Simulation summary

Compound; Symmetry; System; Method; Remark; Result
c-boron nitride; -; magnesium in an interstitial position, charge +2, no free-carrier scattering, 1e20 defects/cm³; PBEsol (partly with r2SCAN force constants) + T-matrix and Boltzmann transport; "the same calculation in r2SCAN missed its lab check on dopants that give free carriers; the defect's scattering is probably a little low; from a small supercell, whose images affect the defect strongly"; "mean phonon-defect scattering rate τ⁻¹ at a frequency of 3 THz 1.1 ns⁻¹; mean phonon-defect scattering rate τ⁻¹ at a frequency of 4 THz 4.0 ns⁻¹; mean phonon-defect scattering rate τ⁻¹ at a frequency of 6 THz 37 ns⁻¹; mean phonon-defect scattering rate τ⁻¹ at a frequency of 8 THz 290 ns⁻¹; mean phonon-defect scattering rate τ⁻¹ at a frequency of 12 THz 300 ns⁻¹; mean phonon-defect scattering rate τ⁻¹ at a frequency of 16 THz 160 ns⁻¹"
zinc-blende silicon carbide; -; rhodium at the silicon position, charge +1, no free-carrier scattering, 1e20 defects/cm³; HSE06 (partly with r2SCAN force constants) + T-matrix and Boltzmann transport; "the same calculation in r2SCAN missed its lab check on dopants that give free carriers; the defect's scattering is probably a little low; from a small supercell, whose images affect the defect strongly"; "mean phonon-defect scattering rate τ⁻¹ at a frequency of 2 THz 0.73 ns⁻¹; mean phonon-defect scattering rate τ⁻¹ at a frequency of 3 THz 7.5 ns⁻¹; mean phonon-defect scattering rate τ⁻¹ at a frequency of 4 THz 130 ns⁻¹; mean phonon-defect scattering rate τ⁻¹ at a frequency of 6 THz 110 ns⁻¹; mean phonon-defect scattering rate τ⁻¹ at a frequency of 8 THz 71 ns⁻¹; mean phonon-defect scattering rate τ⁻¹ at a frequency of 12 THz 76 ns⁻¹"
c-silicon; -; magnesium in an interstitial position, charge +2, no free-carrier scattering, 1e20 defects/cm³; HSE06 (partly with r2SCAN force constants) + T-matrix and Boltzmann transport; the same calculation in r2SCAN missed its lab check on dopants that give free carriers; "mean phonon-defect scattering rate τ⁻¹ at a frequency of 1 THz 0.032 ns⁻¹; mean phonon-defect scattering rate τ⁻¹ at a frequency of 1.5 THz 0.18 ns⁻¹; mean phonon-defect scattering rate τ⁻¹ at a frequency of 2 THz 0.67 ns⁻¹; mean phonon-defect scattering rate τ⁻¹ at a frequency of 3 THz 5.7 ns⁻¹; mean phonon-defect scattering rate τ⁻¹ at a frequency of 4 THz 39 ns⁻¹; mean phonon-defect scattering rate τ⁻¹ at a frequency of 6 THz 83 ns⁻¹"
β-gallium oxide; -; boron at the gallium position, tetrahedral Ga site, neutral, B relaxed off the site, 1e20 defects/cm³; PBEsol (partly with r2SCAN force constants) + T-matrix and Boltzmann transport; the same calculation in r2SCAN missed its lab check; "mean phonon-defect scattering rate τ⁻¹ at a frequency of 1.5 THz 2.1 ns⁻¹; mean phonon-defect scattering rate τ⁻¹ at a frequency of 2 THz 7.2 ns⁻¹; mean phonon-defect scattering rate τ⁻¹ at a frequency of 3 THz 30 ns⁻¹; mean phonon-defect scattering rate τ⁻¹ at a frequency of 4 THz 59 ns⁻¹; mean phonon-defect scattering rate τ⁻¹ at a frequency of 6 THz 100 ns⁻¹"
zinc-blende gallium phosphide; -; vacant Ga lattice site, charge -3, no free-carrier scattering, 1e20 defects/cm³; r2SCAN + T-matrix and Boltzmann transport; "this method missed its lab check on dopants that give free carriers; the defect's scattering is probably a little low; the change in the bonds probably reaches beyond the atoms calculated; a lower structure may have been missed; this charge state may not be the stable one"; "mean phonon-defect scattering rate τ⁻¹ at a frequency of 0.5 THz 0.057 ns⁻¹; mean phonon-defect scattering rate τ⁻¹ at a frequency of 1 THz 0.98 ns⁻¹; mean phonon-defect scattering rate τ⁻¹ at a frequency of 1.5 THz 5.8 ns⁻¹; mean phonon-defect scattering rate τ⁻¹ at a frequency of 2 THz 24 ns⁻¹; mean phonon-defect scattering rate τ⁻¹ at a frequency of 3 THz 72 ns⁻¹"
rutile tin dioxide; P42/mnm; carbon at the oxygen position, charge +4, C relaxed off the site, like an interstitial beside a vacancy, no free-carrier scattering, 1e20 defects/cm³; HSE06 (partly with r2SCAN force constants) + T-matrix and Boltzmann transport; "the same calculation in r2SCAN missed its lab check on dopants that give free carriers; the defect's scattering is probably a little low; rough, as a distortion around the defect is nearly unstable"; "mean phonon-defect scattering rate τ⁻¹ at a frequency of 1.5 THz 36 ns⁻¹; mean phonon-defect scattering rate τ⁻¹ at a frequency of 2 THz 220 ns⁻¹; mean phonon-defect scattering rate τ⁻¹ at a frequency of 3 THz 230 ns⁻¹; mean phonon-defect scattering rate τ⁻¹ at a frequency of 4 THz 170 ns⁻¹; mean phonon-defect scattering rate τ⁻¹ at a frequency of 6 THz 200 ns⁻¹; mean phonon-defect scattering rate τ⁻¹ at a frequency of 8 THz 190 ns⁻¹"
indium gallium zinc oxide; R3m; phosphorus at the gallium position, ordered model, charge +2, no free-carrier scattering, 1e20 defects/cm³; PBEsol (partly with r2SCAN force constants) + T-matrix and Boltzmann transport; "the same calculation in r2SCAN missed its lab check on dopants that give free carriers; the defect's scattering is probably a little low; the real, disordered material conducts heat much less well"; "mean phonon-defect scattering rate τ⁻¹ at a frequency of 0.5 THz 0.021 ns⁻¹; mean phonon-defect scattering rate τ⁻¹ at a frequency of 1 THz 0.26 ns⁻¹; mean phonon-defect scattering rate τ⁻¹ at a frequency of 1.5 THz 1.1 ns⁻¹; mean phonon-defect scattering rate τ⁻¹ at a frequency of 2 THz 3.8 ns⁻¹; mean phonon-defect scattering rate τ⁻¹ at a frequency of 3 THz 33 ns⁻¹; mean phonon-defect scattering rate τ⁻¹ at a frequency of 4 THz 56 ns⁻¹"
zinc-blende AlAs; F-43m; Sn on Al's site, charge +1, no free-carrier scattering, 1e20 defects/cm³; HSE06 (partly with r2SCAN force constants) + T-matrix and Boltzmann transport; "the same calculation in r2SCAN missed its lab check on dopants that give free carriers; the defect's scattering is probably a little low"; "mean phonon-defect scattering rate τ⁻¹ at a frequency of 0.5 THz 0.026 ns⁻¹; mean phonon-defect scattering rate τ⁻¹ at a frequency of 1 THz 0.60 ns⁻¹; mean phonon-defect scattering rate τ⁻¹ at a frequency of 1.5 THz 6.3 ns⁻¹; mean phonon-defect scattering rate τ⁻¹ at a frequency of 2 THz 76 ns⁻¹; mean phonon-defect scattering rate τ⁻¹ at a frequency of 3 THz 52 ns⁻¹; mean phonon-defect scattering rate τ⁻¹ at a frequency of 4 THz 33 ns⁻¹"
zinc-blende InAs; F-43m; Li on In's site, charge -2, no free-carrier scattering, 1e20 defects/cm³; HSE06 (partly with r2SCAN force constants) + T-matrix and Boltzmann transport; "the same calculation in r2SCAN missed its lab check on dopants that give free carriers; the defect's scattering is probably a little low; the change in the bonds probably reaches beyond the atoms calculated"; "mean phonon-defect scattering rate τ⁻¹ at a frequency of 0.5 THz 0.19 ns⁻¹; mean phonon-defect scattering rate τ⁻¹ at a frequency of 1 THz 5.3 ns⁻¹; mean phonon-defect scattering rate τ⁻¹ at a frequency of 1.5 THz 40 ns⁻¹; mean phonon-defect scattering rate τ⁻¹ at a frequency of 2 THz 70 ns⁻¹"
B4 zinc oxide; -; vanadium at the zinc position, charge +3, no free-carrier scattering, 1e20 defects/cm³; HSE06 (partly with r2SCAN force constants) + T-matrix and Boltzmann transport; "the same calculation in r2SCAN missed its lab check on dopants that give free carriers; the defect's scattering is probably a little low"; "mean phonon-defect scattering rate τ⁻¹ at a frequency of 1.5 THz 6.1 ns⁻¹; mean phonon-defect scattering rate τ⁻¹ at a frequency of 2 THz 30 ns⁻¹; mean phonon-defect scattering rate τ⁻¹ at a frequency of 3 THz 140 ns⁻¹; mean phonon-defect scattering rate τ⁻¹ at a frequency of 4 THz 130 ns⁻¹"
diamond (carbon); -; boron in an interstitial position, neutral, 1 unpaired electron, 1e20 defects/cm³; PBEsol (partly with r2SCAN force constants) + T-matrix and Boltzmann transport; "the same calculation in r2SCAN missed its lab check; leaves out scattering by the defect's spin or reorientation; from a small supercell, whose images affect the defect strongly"; "mean phonon-defect scattering rate τ⁻¹ at a frequency of 4 THz 0.89 ns⁻¹; mean phonon-defect scattering rate τ⁻¹ at a frequency of 6 THz 7.8 ns⁻¹; mean phonon-defect scattering rate τ⁻¹ at a frequency of 8 THz 120 ns⁻¹; mean phonon-defect scattering rate τ⁻¹ at a frequency of 12 THz 120 ns⁻¹; mean phonon-defect scattering rate τ⁻¹ at a frequency of 16 THz 160 ns⁻¹; mean phonon-defect scattering rate τ⁻¹ at a frequency of 24 THz 110 ns⁻¹"
monoclinic hafnium oxide; P21/c; lithium in an interstitial position, charge +1, no free-carrier scattering, 1e20 defects/cm³; HSE06 (partly with r2SCAN force constants) + T-matrix and Boltzmann transport; "the same calculation in r2SCAN missed its lab check on dopants that give free carriers; the defect's scattering is probably a little low; the host's anharmonic force constants fit less well than usual; rough, as an atom is too loosely held to be harmonic"; "mean phonon-defect scattering rate τ⁻¹ at a frequency of 1.5 THz 0.82 ns⁻¹; mean phonon-defect scattering rate τ⁻¹ at a frequency of 2 THz 3.6 ns⁻¹; mean phonon-defect scattering rate τ⁻¹ at a frequency of 3 THz 38 ns⁻¹; mean phonon-defect scattering rate τ⁻¹ at a frequency of 4 THz 37 ns⁻¹; mean phonon-defect scattering rate τ⁻¹ at a frequency of 6 THz 66 ns⁻¹; mean phonon-defect scattering rate τ⁻¹ at a frequency of 8 THz 73 ns⁻¹"